Relaxed structures from a DFT study of interstitial N at the coincidence interface of tetragonal MoSi2(110) with N-terminated wurtzite AlN(000-1)

They can include metastable forms and reference structures, such as a clean host or a free molecule. Learned potentials proposed many of the starting structures, and made any amorphous part.

A slab (Al36Mo27N37Si54, net moment 6.1 μB), relaxed in r2SCAN with the first 30 atoms held:
154
Lattice="9.0347 0 0 4.4959 7.8367 0 0 0 37.78" pbc="T T F"
N 1.298 1.207 13.974
N 8.833 3.816 14.021
N 7.306 6.453 14.024
N 4.281 1.218 14.091
N 7.326 1.229 14.098
N 2.79 3.796 14.084
N 5.795 3.817 14.109
N 4.314 6.432 14.093
N 10.301 6.428 14.138
Al 2.757 0.34 14.695
Al 8.858 0.356 14.735
Al 10.304 2.911 14.682
Al 5.811 0.359 14.801
Al 4.296 2.95 14.805
Al 7.338 2.995 14.759
Al 8.756 5.531 14.757
Al 5.85 5.563 14.759
Al 11.84 5.551 14.793
Si 12.154 7.495 17.202
Mo 0.936 0.997 17.265
Si 7.702 2.291 17.278
Si 9.954 3.616 17.256
Mo 7.682 4.904 17.3
Si 5.426 6.222 17.276
Si 9.951 6.218 17.268
Si 7.698 7.517 17.259
Mo 5.437 1.001 17.413
Si 3.211 2.314 17.371
Si 5.39 3.575 17.36
Mo 3.178 4.898 17.41
N 5.815 0.337 6.5
N 10.325 2.952 6.506
N 5.798 5.564 6.503
N 4.301 2.95 6.748
N 11.822 5.565 6.749
N 2.804 0.339 6.754
N 8.824 0.337 6.755
N 7.311 2.95 6.75
N 8.813 5.565 6.752
Al 4.383 1.169 7.102
Al 7.246 1.169 7.107
Al 1.295 1.293 7.096
Al 2.726 3.784 7.1
Al 8.888 3.782 7.097
Al 5.806 3.906 7.101
Al 4.364 6.392 7.106
Al 7.234 6.392 7.099
Al 10.318 6.52 7.108
N 1.294 1.206 9.039
N 4.314 1.214 9.042
N 7.317 1.212 9.046
N 2.803 3.83 9.041
N 5.807 3.82 9.04
N 8.812 3.826 9.039
N 4.29 6.432 9.046
N 7.308 6.433 9.039
N 10.322 6.437 9.047
Al 2.809 0.339 9.621
Al 8.819 0.335 9.634
Al 4.303 2.952 9.643
Al 7.31 2.951 9.641
Al 10.327 2.956 9.615
Al 5.799 5.561 9.637
Al 8.817 5.567 9.637
Al 5.815 0.338 9.658
Al 11.822 5.565 9.658
N 2.812 0.34 11.526
N 8.813 0.332 11.546
N 10.33 2.957 11.522
N 8.819 5.568 11.546
N 5.814 0.336 11.581
N 4.303 2.951 11.559
N 7.306 2.951 11.557
N 5.797 5.557 11.553
N 11.819 5.565 11.582
Al 1.296 1.209 12.087
Al 8.822 3.825 12.129
Al 7.309 6.438 12.132
Al 4.303 1.213 12.172
Al 7.32 1.215 12.183
Al 2.796 3.818 12.166
Al 5.803 3.821 12.177
Al 4.298 6.434 12.18
Al 10.311 6.432 12.21
Si 4.323 0.34 19.537
Si 8.852 0.348 19.479
Si 2.034 1.632 19.533
Si 6.562 1.637 19.537
Mo 8.826 2.95 19.545
Si 6.575 4.263 19.534
Si 11.088 4.262 19.535
Si 4.292 5.557 19.536
Si 8.804 5.553 19.5
Mo 6.557 6.868 19.545
Mo 4.305 2.947 19.615
Mo 11.079 6.87 19.571
Mo 0.922 0.988 21.815
Mo 5.442 0.989 21.831
Si 3.185 2.298 21.81
Si 7.713 2.3 21.793
Si 5.43 3.598 21.816
Si 9.944 3.598 21.794
Mo 3.177 4.909 21.83
Mo 7.697 4.91 21.818
Si 5.441 6.224 21.797
Si 9.963 6.223 21.798
Si 7.672 7.511 21.803
Si 12.191 7.513 21.799
Si 4.325 0.337 24.071
Si 8.844 0.336 24.081
Si 2.039 1.633 24.066
Si 6.559 1.626 24.052
Mo 4.307 2.949 24.083
Mo 8.832 2.941 24.069
Si 6.582 4.271 24.06
Si 11.093 4.264 24.061
Si 4.293 5.562 24.069
Si 8.815 5.559 24.063
Mo 6.553 6.875 24.081
Mo 11.078 6.865 24.094
Mo 5.438 0.968 26.344
Si 3.185 2.302 26.341
Si 7.709 2.306 26.271
Si 5.433 3.596 26.285
Si 9.944 3.607 26.307
Mo 3.174 4.918 26.349
Mo 7.693 4.919 26.305
Si 7.662 7.493 26.345
Mo 0.925 0.979 26.367
Si 5.447 6.224 26.372
Si 9.957 6.211 26.391
Si 12.193 7.511 26.401
Si 4.298 0.304 28.546
Si 6.599 1.671 28.5
Mo 4.359 2.947 28.522
Mo 8.804 2.97 28.463
Si 6.616 4.207 28.465
Si 2.113 1.589 28.639
Si 11.037 4.208 28.558
Si 4.225 5.479 28.579
Mo 6.513 6.793 28.619
Si 8.83 0.507 28.673
Mo 11.092 6.928 28.711
Si 8.76 5.599 28.778
Si 5.553 4.531 30.596
Si 5.743 0.995 30.671
Si 7.568 2.957 30.711
Mo 3.04 4.562 30.727
Mo 4.633 6.987 30.663
Si 9.515 4.482 30.791
Mo 1.101 1.891 30.876
Si 3.622 2.12 30.905
Si 11.298 6.809 31.371
N 0.723 0.437 31.899

A slab (Al36Mo27N36Si54, net moment 6.1 μB), relaxed in r2SCAN with the first 30 atoms held:
153
Lattice="9.0347 0 0 4.4959 7.8367 0 0 0 37.78" pbc="T T F"
N 1.298 1.207 13.974
N 8.833 3.816 14.021
N 7.306 6.453 14.024
N 4.281 1.218 14.091
N 7.326 1.229 14.098
N 2.79 3.796 14.084
N 5.795 3.817 14.109
N 4.314 6.432 14.093
N 10.301 6.428 14.138
Al 2.757 0.34 14.695
Al 8.858 0.356 14.735
Al 10.304 2.911 14.682
Al 5.811 0.359 14.801
Al 4.296 2.95 14.805
Al 7.338 2.995 14.759
Al 8.756 5.531 14.757
Al 5.85 5.563 14.759
Al 11.84 5.551 14.793
Si 12.154 7.495 17.202
Mo 0.936 0.997 17.265
Si 7.702 2.291 17.278
Si 9.954 3.616 17.256
Mo 7.682 4.904 17.3
Si 5.426 6.222 17.276
Si 9.951 6.218 17.268
Si 7.698 7.517 17.259
Mo 5.437 1.001 17.413
Si 3.211 2.314 17.371
Si 5.39 3.575 17.36
Mo 3.178 4.898 17.41
N 5.815 0.337 6.499
N 10.325 2.952 6.505
N 5.798 5.563 6.502
N 4.301 2.95 6.748
N 7.311 2.95 6.75
N 11.822 5.565 6.749
N 2.804 0.339 6.754
N 8.823 0.337 6.755
N 8.813 5.565 6.752
Al 4.383 1.169 7.102
Al 7.246 1.169 7.107
Al 1.295 1.292 7.095
Al 2.726 3.784 7.099
Al 8.888 3.782 7.097
Al 5.806 3.906 7.101
Al 4.364 6.392 7.105
Al 7.233 6.392 7.099
Al 10.318 6.519 7.108
N 1.294 1.206 9.038
N 4.314 1.214 9.041
N 7.317 1.212 9.046
N 2.803 3.83 9.04
N 5.806 3.82 9.04
N 8.812 3.826 9.038
N 4.29 6.432 9.046
N 7.308 6.433 9.039
N 10.322 6.437 9.047
Al 2.809 0.339 9.621
Al 8.819 0.335 9.634
Al 4.303 2.952 9.643
Al 7.31 2.951 9.641
Al 10.327 2.956 9.615
Al 5.799 5.561 9.637
Al 8.817 5.567 9.637
Al 5.815 0.338 9.658
Al 11.822 5.565 9.658
N 2.812 0.34 11.526
N 8.813 0.332 11.546
N 10.33 2.957 11.522
N 8.819 5.568 11.546
N 5.814 0.336 11.581
N 4.303 2.951 11.559
N 7.306 2.951 11.557
N 5.797 5.557 11.553
N 11.819 5.565 11.581
Al 1.296 1.209 12.087
Al 8.822 3.824 12.129
Al 7.309 6.438 12.132
Al 4.303 1.213 12.172
Al 7.32 1.215 12.182
Al 2.795 3.818 12.166
Al 5.802 3.821 12.177
Al 4.298 6.434 12.18
Al 10.311 6.432 12.21
Si 4.323 0.339 19.536
Si 8.852 0.348 19.478
Si 2.034 1.632 19.532
Si 6.562 1.637 19.537
Mo 8.826 2.949 19.547
Si 6.576 4.263 19.533
Si 11.088 4.262 19.534
Si 4.291 5.557 19.535
Si 8.803 5.553 19.499
Mo 6.556 6.868 19.547
Mo 4.304 2.947 19.616
Mo 11.078 6.87 19.573
Mo 0.922 0.987 21.817
Mo 5.442 0.989 21.833
Si 3.185 2.298 21.81
Si 7.713 2.3 21.793
Si 5.429 3.598 21.813
Si 9.941 3.597 21.793
Mo 3.176 4.908 21.833
Mo 7.696 4.91 21.82
Si 5.441 6.224 21.796
Si 9.962 6.223 21.797
Si 7.67 7.51 21.802
Si 12.19 7.513 21.796
Si 4.325 0.338 24.07
Si 8.842 0.335 24.077
Si 2.038 1.632 24.06
Si 6.556 1.626 24.055
Mo 4.307 2.949 24.087
Mo 8.829 2.941 24.077
Si 6.579 4.268 24.054
Si 11.095 4.264 24.06
Si 4.293 5.562 24.07
Si 8.812 5.559 24.064
Mo 6.553 6.873 24.087
Mo 11.078 6.864 24.094
Mo 5.439 0.969 26.348
Si 3.191 2.301 26.326
Si 7.702 2.303 26.281
Si 5.436 3.594 26.302
Si 9.947 3.601 26.304
Mo 7.702 4.915 26.318
Si 7.662 7.501 26.347
Mo 0.915 0.984 26.368
Mo 3.181 4.912 26.352
Si 5.449 6.225 26.378
Si 9.964 6.218 26.369
Si 12.191 7.506 26.399
Si 6.58 1.675 28.531
Mo 4.347 2.949 28.53
Mo 8.797 2.985 28.508
Si 6.601 4.228 28.513
Si 11.041 4.242 28.547
Si 4.299 0.308 28.586
Si 2.092 1.64 28.576
Si 4.255 5.459 28.594
Si 8.775 5.589 28.626
Mo 6.532 6.831 28.623
Si 8.804 0.485 28.66
Mo 11.079 6.917 28.704
Mo 4.648 6.866 30.59
Si 5.738 0.859 30.683
Mo 3.034 4.437 30.739
Si 5.59 4.402 30.681
Mo 1.046 1.448 30.762
Si 3.547 1.854 30.838
Si 7.588 2.678 30.778
Si 9.645 3.95 30.765
Si 11.393 6.771 31.361

A slab (Al36Mo27N36Si54, net moment 6.1 μB), relaxed in r2SCAN with the first 30 atoms held:
153
Lattice="9.0347 0 0 4.4959 7.8367 0 0 0 37.78" pbc="T T F"
N 1.298 1.207 13.974
N 8.833 3.816 14.021
N 7.306 6.453 14.024
N 4.281 1.218 14.091
N 7.326 1.229 14.098
N 2.79 3.796 14.084
N 5.795 3.817 14.109
N 4.314 6.432 14.093
N 10.301 6.428 14.138
Al 2.757 0.34 14.695
Al 8.858 0.356 14.735
Al 10.304 2.911 14.682
Al 5.811 0.359 14.801
Al 4.296 2.95 14.805
Al 7.338 2.995 14.759
Al 8.756 5.531 14.757
Al 5.85 5.563 14.759
Al 11.84 5.551 14.793
Si 12.154 7.495 17.202
Mo 0.936 0.997 17.265
Si 7.702 2.291 17.278
Si 9.954 3.616 17.256
Mo 7.682 4.904 17.3
Si 5.426 6.222 17.276
Si 9.951 6.218 17.268
Si 7.698 7.517 17.259
Mo 5.437 1.001 17.413
Si 3.211 2.314 17.371
Si 5.39 3.575 17.36
Mo 3.178 4.898 17.41
N 5.815 0.337 6.5
N 10.325 2.952 6.505
N 5.798 5.563 6.503
N 4.301 2.95 6.748
N 11.822 5.565 6.749
N 2.804 0.339 6.754
N 8.823 0.337 6.755
N 7.311 2.95 6.75
N 8.813 5.565 6.752
Al 4.383 1.169 7.102
Al 7.246 1.169 7.107
Al 1.295 1.293 7.095
Al 2.726 3.784 7.099
Al 8.888 3.782 7.097
Al 5.806 3.906 7.101
Al 4.364 6.392 7.106
Al 7.233 6.392 7.099
Al 10.318 6.519 7.108
N 1.294 1.206 9.038
N 4.314 1.214 9.042
N 7.317 1.212 9.047
N 2.803 3.83 9.041
N 5.806 3.82 9.04
N 8.812 3.826 9.038
N 4.29 6.432 9.046
N 7.308 6.433 9.039
N 10.322 6.437 9.048
Al 2.809 0.339 9.621
Al 8.819 0.335 9.634
Al 4.303 2.952 9.643
Al 7.31 2.951 9.641
Al 10.327 2.956 9.615
Al 5.799 5.561 9.637
Al 8.817 5.567 9.637
Al 5.815 0.338 9.658
Al 11.822 5.565 9.658
N 2.812 0.34 11.526
N 8.813 0.332 11.546
N 10.33 2.957 11.522
N 8.819 5.568 11.546
N 5.814 0.336 11.581
N 4.303 2.951 11.559
N 7.306 2.951 11.557
N 5.797 5.557 11.554
N 11.819 5.565 11.582
Al 1.296 1.209 12.088
Al 8.822 3.824 12.129
Al 7.308 6.438 12.132
Al 4.303 1.213 12.172
Al 7.32 1.215 12.182
Al 2.795 3.818 12.166
Al 5.802 3.821 12.177
Al 4.298 6.434 12.18
Al 10.311 6.432 12.21
Si 4.323 0.34 19.537
Si 8.851 0.348 19.477
Si 2.034 1.632 19.53
Si 6.561 1.637 19.537
Mo 8.825 2.95 19.547
Si 6.575 4.263 19.533
Si 11.088 4.262 19.534
Si 4.292 5.558 19.535
Si 8.803 5.553 19.499
Mo 6.556 6.868 19.547
Mo 4.304 2.947 19.616
Mo 11.078 6.87 19.572
Mo 0.921 0.988 21.817
Mo 5.44 0.99 21.835
Si 3.185 2.299 21.808
Si 7.71 2.3 21.793
Si 5.43 3.598 21.814
Si 9.941 3.597 21.793
Mo 3.176 4.909 21.831
Mo 7.696 4.911 21.822
Si 5.443 6.226 21.797
Si 9.961 6.223 21.796
Si 7.671 7.511 21.803
Si 12.188 7.513 21.795
Si 4.323 0.336 24.08
Si 8.841 0.335 24.065
Si 2.042 1.632 24.054
Si 6.551 1.625 24.064
Mo 8.825 2.943 24.077
Mo 4.308 2.951 24.085
Si 6.582 4.272 24.061
Si 11.093 4.266 24.054
Si 4.296 5.564 24.062
Si 8.811 5.562 24.067
Mo 6.556 6.875 24.089
Mo 11.074 6.864 24.094
Mo 0.921 0.979 26.346
Si 3.195 2.301 26.319
Si 7.691 2.295 26.291
Si 5.432 3.589 26.291
Si 9.941 3.605 26.284
Mo 3.181 4.917 26.338
Mo 7.701 4.924 26.336
Mo 5.437 0.966 26.36
Si 5.457 6.227 26.374
Si 9.959 6.223 26.391
Si 7.671 7.507 26.402
Si 12.186 7.507 26.369
Si 2.053 1.656 28.535
Mo 4.345 2.95 28.529
Mo 8.811 2.956 28.471
Si 6.605 4.203 28.472
Si 11.024 4.252 28.497
Si 8.832 0.453 28.582
Si 6.537 1.656 28.57
Si 4.261 5.458 28.564
Si 8.783 5.599 28.738
Mo 6.514 6.825 28.666
Mo 11.11 6.896 28.71
Si 4.346 0.321 28.761
Si 3.398 1.722 30.649
Si 5.63 4.563 30.603
Mo 4.504 6.874 30.61
Mo 0.923 1.526 30.724
Si 9.634 4.131 30.729
Mo 3.062 4.396 30.676
Si 7.596 3.072 30.798
Si 7.278 0.749 30.851
Si 11.052 6.495 31.384

A slab (Al36Mo27N36Si54, net moment 6.1 μB), relaxed in r2SCAN with the first 30 atoms held:
153
Lattice="9.0347 0 0 4.4959 7.8367 0 0 0 37.78" pbc="T T F"
N 1.298 1.207 13.974
N 8.833 3.816 14.021
N 7.306 6.453 14.024
N 4.281 1.218 14.091
N 7.326 1.229 14.098
N 2.79 3.796 14.084
N 5.795 3.817 14.109
N 4.314 6.432 14.093
N 10.301 6.428 14.138
Al 2.757 0.34 14.695
Al 8.858 0.356 14.735
Al 10.304 2.911 14.682
Al 5.811 0.359 14.801
Al 4.296 2.95 14.805
Al 7.338 2.995 14.759
Al 8.756 5.531 14.757
Al 5.85 5.563 14.759
Al 11.84 5.551 14.793
Si 12.154 7.495 17.202
Mo 0.936 0.997 17.265
Si 7.702 2.291 17.278
Si 9.954 3.616 17.256
Mo 7.682 4.904 17.3
Si 5.426 6.222 17.276
Si 9.951 6.218 17.268
Si 7.698 7.517 17.259
Mo 5.437 1.001 17.413
Si 3.211 2.314 17.371
Si 5.39 3.575 17.36
Mo 3.178 4.898 17.41
N 5.815 0.337 6.5
N 10.325 2.952 6.505
N 5.798 5.563 6.502
N 4.301 2.95 6.748
N 7.311 2.95 6.75
N 11.822 5.565 6.749
N 2.804 0.339 6.754
N 8.823 0.337 6.755
N 8.813 5.565 6.752
Al 4.383 1.169 7.102
Al 7.246 1.169 7.107
Al 1.295 1.293 7.095
Al 2.726 3.784 7.099
Al 8.888 3.782 7.097
Al 5.806 3.906 7.101
Al 4.364 6.392 7.105
Al 7.233 6.392 7.099
Al 10.318 6.519 7.108
N 1.294 1.206 9.038
N 4.314 1.214 9.042
N 7.317 1.212 9.046
N 2.803 3.83 9.04
N 5.806 3.82 9.04
N 8.812 3.826 9.038
N 4.29 6.432 9.046
N 7.307 6.433 9.039
N 10.322 6.437 9.048
Al 2.809 0.339 9.621
Al 8.819 0.335 9.634
Al 4.303 2.952 9.643
Al 7.31 2.951 9.641
Al 10.327 2.956 9.615
Al 5.799 5.561 9.637
Al 8.817 5.566 9.637
Al 5.815 0.338 9.658
Al 11.822 5.565 9.658
N 2.812 0.34 11.526
N 8.813 0.332 11.546
N 10.33 2.957 11.522
N 8.819 5.568 11.546
N 5.814 0.336 11.581
N 4.303 2.951 11.559
N 7.306 2.951 11.557
N 5.797 5.557 11.554
N 11.819 5.565 11.581
Al 1.296 1.209 12.087
Al 8.822 3.824 12.129
Al 7.308 6.438 12.132
Al 4.303 1.213 12.172
Al 7.32 1.215 12.182
Al 2.795 3.818 12.166
Al 5.802 3.821 12.177
Al 4.298 6.434 12.18
Al 10.311 6.432 12.21
Si 4.323 0.34 19.537
Si 8.851 0.348 19.477
Si 2.034 1.632 19.53
Si 6.561 1.637 19.537
Mo 8.825 2.95 19.548
Si 6.575 4.264 19.533
Si 11.088 4.262 19.534
Si 4.292 5.558 19.535
Si 8.803 5.554 19.499
Mo 6.556 6.869 19.548
Mo 4.304 2.948 19.616
Mo 11.078 6.871 19.573
Mo 0.921 0.989 21.817
Mo 5.44 0.99 21.836
Si 3.185 2.299 21.809
Si 7.71 2.301 21.793
Si 5.429 3.599 21.813
Si 9.94 3.598 21.793
Mo 3.176 4.91 21.832
Mo 7.696 4.911 21.822
Si 5.443 6.226 21.797
Si 9.961 6.224 21.796
Si 7.671 7.512 21.803
Si 12.188 7.514 21.794
Si 4.323 0.338 24.079
Si 8.841 0.337 24.066
Si 2.041 1.633 24.055
Si 6.551 1.626 24.065
Mo 8.825 2.944 24.078
Mo 4.307 2.952 24.086
Si 6.581 4.272 24.058
Si 11.093 4.267 24.053
Si 4.296 5.565 24.063
Si 8.81 5.563 24.066
Mo 6.556 6.876 24.09
Mo 11.075 6.865 24.094
Si 3.195 2.302 26.32
Si 7.693 2.297 26.296
Si 5.432 3.589 26.293
Si 9.943 3.605 26.286
Mo 3.181 4.917 26.339
Mo 7.701 4.925 26.334
Mo 0.92 0.982 26.351
Mo 5.439 0.969 26.36
Si 5.457 6.228 26.374
Si 9.96 6.226 26.38
Si 7.67 7.51 26.402
Si 12.187 7.509 26.369
Si 2.051 1.661 28.538
Mo 4.345 2.952 28.53
Mo 8.811 2.969 28.486
Si 6.604 4.208 28.478
Si 11.02 4.258 28.503
Si 8.832 0.454 28.591
Si 6.537 1.657 28.575
Si 4.264 5.456 28.559
Si 8.786 5.601 28.684
Mo 6.513 6.824 28.665
Mo 11.106 6.893 28.7
Si 4.348 0.314 28.76
Si 3.413 1.682 30.642
Si 5.626 4.55 30.61
Mo 4.486 6.85 30.613
Mo 0.941 1.475 30.733
Mo 3.064 4.38 30.677
Si 7.594 3.062 30.808
Si 9.662 4.029 30.765
Si 7.269 0.735 30.857
Si 11.016 6.475 31.352

A slab (Al36Mo27N37Si54, net moment 6.2 μB), relaxed in r2SCAN with the first 30 atoms held:
154
Lattice="9.0347 0 0 4.4959 7.8367 0 0 0 37.78" pbc="T T F"
N 1.298 1.207 13.974
N 8.833 3.816 14.021
N 7.306 6.453 14.024
N 4.281 1.218 14.091
N 7.326 1.229 14.098
N 2.79 3.796 14.084
N 5.795 3.817 14.109
N 4.314 6.432 14.093
N 10.301 6.428 14.138
Al 2.757 0.34 14.695
Al 8.858 0.356 14.735
Al 10.304 2.911 14.682
Al 5.811 0.359 14.801
Al 4.296 2.95 14.805
Al 7.338 2.995 14.759
Al 8.756 5.531 14.757
Al 5.85 5.563 14.759
Al 11.84 5.551 14.793
Si 12.154 7.495 17.202
Mo 0.936 0.997 17.265
Si 7.702 2.291 17.278
Si 9.954 3.616 17.256
Mo 7.682 4.904 17.3
Si 5.426 6.222 17.276
Si 9.951 6.218 17.268
Si 7.698 7.517 17.259
Mo 5.437 1.001 17.413
Si 3.211 2.314 17.371
Si 5.39 3.575 17.36
Mo 3.178 4.898 17.41
N 5.815 0.337 6.5
N 10.325 2.952 6.506
N 5.798 5.563 6.503
N 4.301 2.95 6.748
N 11.822 5.565 6.749
N 2.804 0.339 6.754
N 8.823 0.337 6.755
N 7.311 2.95 6.75
N 8.813 5.565 6.752
Al 4.383 1.169 7.102
Al 7.246 1.169 7.107
Al 1.295 1.292 7.096
Al 2.726 3.784 7.1
Al 8.888 3.782 7.097
Al 5.806 3.906 7.101
Al 4.364 6.392 7.106
Al 7.234 6.392 7.099
Al 10.318 6.519 7.108
N 1.294 1.206 9.038
N 4.314 1.214 9.042
N 7.317 1.212 9.047
N 2.803 3.83 9.041
N 5.807 3.82 9.04
N 8.812 3.826 9.039
N 4.29 6.432 9.046
N 7.308 6.433 9.039
N 10.322 6.437 9.048
Al 2.809 0.339 9.621
Al 8.819 0.335 9.634
Al 4.303 2.952 9.643
Al 7.31 2.951 9.641
Al 10.327 2.956 9.615
Al 5.799 5.561 9.637
Al 8.817 5.567 9.637
Al 5.815 0.338 9.658
Al 11.822 5.565 9.658
N 2.812 0.34 11.526
N 8.813 0.332 11.546
N 10.33 2.957 11.522
N 8.819 5.568 11.546
N 5.814 0.336 11.581
N 4.303 2.951 11.559
N 7.306 2.951 11.557
N 5.797 5.557 11.554
N 11.819 5.565 11.582
Al 1.296 1.209 12.087
Al 8.822 3.825 12.13
Al 7.309 6.438 12.132
Al 4.303 1.213 12.171
Al 7.32 1.215 12.183
Al 2.796 3.818 12.166
Al 5.803 3.821 12.177
Al 4.298 6.434 12.18
Al 10.311 6.432 12.21
Si 4.325 0.342 19.538
Si 8.852 0.349 19.48
Si 2.035 1.634 19.533
Si 6.562 1.638 19.539
Mo 8.825 2.95 19.544
Si 6.575 4.263 19.535
Si 11.086 4.261 19.535
Si 4.292 5.558 19.534
Si 8.802 5.552 19.5
Mo 6.557 6.869 19.543
Mo 4.304 2.948 19.616
Mo 11.078 6.871 19.57
Mo 0.924 0.99 21.812
Mo 5.445 0.991 21.833
Si 3.188 2.3 21.818
Si 7.711 2.302 21.802
Si 5.429 3.598 21.817
Si 9.935 3.595 21.797
Mo 3.172 4.91 21.826
Mo 7.693 4.911 21.818
Si 5.443 6.226 21.795
Si 9.957 6.223 21.793
Si 7.676 7.515 21.795
Si 12.19 7.517 21.79
Si 11.082 4.255 24.046
Si 4.288 5.552 24.048
Si 4.331 0.347 24.078
Si 8.844 0.35 24.057
Si 2.042 1.639 24.072
Si 6.556 1.638 24.086
Mo 8.824 2.94 24.085
Mo 4.307 2.951 24.088
Si 6.578 4.257 24.066
Si 8.806 5.552 24.069
Mo 6.561 6.879 24.072
Mo 11.074 6.867 24.08
Si 5.484 6.238 26.245
Si 9.94 3.59 26.346
Mo 3.155 4.896 26.305
Mo 7.694 4.91 26.326
Si 9.944 6.22 26.323
Si 12.189 7.53 26.317
Mo 0.937 0.994 26.36
Mo 5.445 1.001 26.363
Si 3.197 2.294 26.353
Si 7.708 2.307 26.379
Si 5.439 3.595 26.376
Si 7.692 7.521 26.375
Si 4.357 5.619 28.251
Si 8.804 0.355 28.601
Si 2.069 1.568 28.626
Mo 4.306 2.958 28.606
Mo 8.835 2.959 28.608
Si 11.011 4.334 28.577
Si 8.796 5.549 28.591
Mo 6.56 6.843 28.599
Mo 11.113 6.841 28.552
Si 4.38 0.288 28.716
Si 6.559 1.6 28.687
Si 6.629 4.28 28.694
Mo 4.497 5.232 30.513
Mo 2.33 3.128 30.651
Si 3.295 0.454 30.833
Mo 0.782 0.771 30.762
Si 6.034 2.88 30.766
N 4.315 3.186 30.828
Si 10.93 5.578 30.892
Si 12.046 7.607 30.884
Si 8.605 2.92 31.11
Si 6.583 6.329 31.136

A slab (Al36Mo27N36Si54, net moment 5.8 μB), relaxed in r2SCAN with the first 30 atoms held:
153
Lattice="9.0347 0 0 4.4959 7.8367 0 0 0 37.78" pbc="T T F"
N 1.298 1.207 13.974
N 8.833 3.816 14.021
N 7.306 6.453 14.024
N 4.281 1.218 14.091
N 7.326 1.229 14.098
N 2.79 3.796 14.084
N 5.795 3.817 14.109
N 4.314 6.432 14.093
N 10.301 6.428 14.138
Al 2.757 0.34 14.695
Al 8.858 0.356 14.735
Al 10.304 2.911 14.682
Al 5.811 0.359 14.801
Al 4.296 2.95 14.805
Al 7.338 2.995 14.759
Al 8.756 5.531 14.757
Al 5.85 5.563 14.759
Al 11.84 5.551 14.793
Si 12.154 7.495 17.202
Mo 0.936 0.997 17.265
Si 7.702 2.291 17.278
Si 9.954 3.616 17.256
Mo 7.682 4.904 17.3
Si 5.426 6.222 17.276
Si 9.951 6.218 17.268
Si 7.698 7.517 17.259
Mo 5.437 1.001 17.413
Si 3.211 2.314 17.371
Si 5.39 3.575 17.36
Mo 3.178 4.898 17.41
N 5.815 0.337 6.5
N 10.325 2.952 6.505
N 5.798 5.564 6.502
N 4.301 2.95 6.748
N 11.822 5.565 6.749
N 2.804 0.339 6.754
N 8.824 0.337 6.755
N 7.311 2.95 6.75
N 8.813 5.565 6.752
Al 4.383 1.169 7.102
Al 7.246 1.169 7.107
Al 1.295 1.293 7.095
Al 2.726 3.784 7.099
Al 8.888 3.782 7.097
Al 5.806 3.906 7.101
Al 4.364 6.392 7.106
Al 7.233 6.392 7.099
Al 10.318 6.52 7.108
N 1.294 1.206 9.038
N 4.314 1.214 9.042
N 7.317 1.212 9.047
N 2.803 3.83 9.041
N 5.807 3.82 9.04
N 8.812 3.826 9.038
N 4.29 6.432 9.046
N 7.308 6.433 9.039
N 10.322 6.437 9.047
Al 2.809 0.339 9.621
Al 8.819 0.335 9.634
Al 4.304 2.952 9.643
Al 7.31 2.951 9.641
Al 10.327 2.956 9.615
Al 5.799 5.561 9.637
Al 8.817 5.567 9.637
Al 5.815 0.338 9.658
Al 11.822 5.565 9.658
N 2.812 0.34 11.526
N 8.813 0.332 11.546
N 10.33 2.957 11.522
N 8.819 5.568 11.546
N 5.814 0.336 11.581
N 4.303 2.951 11.559
N 7.306 2.951 11.557
N 5.797 5.557 11.554
N 11.819 5.565 11.581
Al 1.296 1.209 12.087
Al 8.822 3.825 12.129
Al 7.309 6.438 12.132
Al 4.303 1.213 12.171
Al 7.32 1.215 12.183
Al 2.796 3.818 12.166
Al 5.803 3.821 12.177
Al 4.298 6.434 12.18
Al 10.311 6.432 12.21
Si 4.323 0.341 19.538
Si 8.852 0.349 19.48
Si 2.036 1.634 19.533
Si 6.564 1.639 19.538
Mo 8.827 2.95 19.543
Si 6.575 4.262 19.536
Si 11.087 4.261 19.537
Si 4.293 5.558 19.537
Si 8.803 5.553 19.502
Mo 6.556 6.869 19.541
Mo 4.305 2.948 19.614
Mo 11.078 6.871 19.567
Mo 0.925 0.99 21.809
Mo 5.445 0.992 21.826
Si 3.188 2.302 21.817
Si 7.713 2.303 21.802
Si 5.43 3.6 21.819
Si 9.941 3.598 21.801
Mo 3.174 4.91 21.826
Mo 7.694 4.91 21.814
Si 5.441 6.224 21.799
Si 9.958 6.221 21.794
Si 7.673 7.512 21.799
Si 12.191 7.516 21.79
Si 4.326 0.345 24.061
Si 8.847 0.344 24.059
Si 2.047 1.639 24.067
Si 6.559 1.64 24.069
Mo 8.83 2.945 24.077
Mo 4.309 2.957 24.079
Si 6.576 4.262 24.074
Si 11.093 4.26 24.071
Si 4.292 5.555 24.067
Si 8.804 5.551 24.07
Mo 6.555 6.872 24.073
Mo 11.074 6.864 24.068
Mo 0.937 0.996 26.339
Mo 5.44 0.998 26.312
Si 3.199 2.305 26.346
Si 7.724 2.301 26.34
Mo 3.173 4.916 26.346
Mo 7.693 4.896 26.333
Si 5.448 6.21 26.331
Si 9.939 6.228 26.311
Si 7.682 7.51 26.341
Si 12.19 7.527 26.307
Si 5.438 3.606 26.386
Si 9.95 3.594 26.36
Si 8.872 0.303 28.541
Si 6.526 1.707 28.518
Mo 6.547 6.862 28.549
Mo 11.065 6.922 28.489
Si 4.347 0.262 28.619
Si 2.098 1.578 28.601
Mo 4.333 2.894 28.561
Mo 8.863 2.963 28.633
Si 11.01 4.386 28.581
Si 4.291 5.625 28.557
Si 8.795 5.573 28.555
Si 6.657 4.201 28.781
Si 7.397 0.7 30.527
Mo 2.409 3.113 30.619
Si 11.917 5.659 30.559
Mo 0.887 0.81 30.734
Mo 5.255 4.976 30.697
Si 3.589 0.944 30.904
Si 5.422 2.509 30.914
Si 9.065 3.182 31.112
Si 6.98 6.709 31.06
